First-principles data

interstitial C at the (101) twin boundary in MnP-type NiSi (0.99 solute atoms per nm²) was studied in PBEsol (remark: not checked against measurements; a lower structure may exist), where its segregation energy from the same sort of site in bulk NiSi (negative if bound) at the most stable site equals -1.45 eV.